Calculated properties

r2SCAN meta-GGA gives a neutral Ge-on-Si antisite (GeSi) (site 1 of 5) in SiGe (space group P1) (30-atom cell) a mean outward relaxation of the nearest neighbours around the defect of 0.037 Å and a greatest distance moved by any host atom of 0.040 Å.
DFT (PBE) gives a neutral N vacancy (VN) (next to 1 In and 5 Sc) in YSc6InN8 (space group Cmmm) (32-atom cell, from the pure elements) an energy of formation of 2.69 eV.